DFT results

antimony trioxide [P63] by DFT-PBE -> mass density 3.44 g/cm^3, cohesive energy Ec 4.21 eV/atom; vs experiment: Sb2O3 (orthorhombic, Pccn): density 5.7 g/cm³ (approximate); Sb2O3 (phase not stated): cohesive energy 4.14 eV per atom (heats of formation)
CdFeIn2Cl4 [I-4] by r2SCAN+rVV10 -> net magnetization 0.2 μ_B/atom
CaBeVN3 [P21/c] by DFT-r2SCAN -> formation enthalpy -1.3 eV/atom
bismuth triazide [P-1] by r2SCAN+rVV10 -> formation enthalpy 0.5 eV/atom
Cu4TiS4 [I-42m] by r2SCANh -> formation enthalpy -0.8 eV/atom
Sr3Mn2O5(OH)2 [C2] by r2SCAN+U+rVV10 -> V/N 12 A^3/atom
lead zinc tungstate [R-3] by DD-r2SCANH with spin-orbit coupling -> calculated band gap Eg 3.7 eV
Cs2Se [Pnma] by r2SCAN+rVV10 -> formation enthalpy -1.3 eV/atom
La5Pt2Sn [I4/mcm], NSP calculation by DFT-PBE -> formation enthalpy -0.8 eV/atom
Cs5BiCrO3 [P21/m] by DFT-r2SCAN -> mass density 4.30 g/cm^3, cohesive energy Ec 3.13 eV/atom
AlHfF7 [P21] by DFT-r2SCAN -> net magnetization 0.0 μ_B/atom
zirconium oxysulfide [P3m1] by r2SCAN+D4 -> formation enthalpy -2.6 eV/atom